[DFT-PBEsol] MnGe2 (space group I4/mcm), (100) surface, 11.7 Å film: magnetic moment = 0.5 μB per atom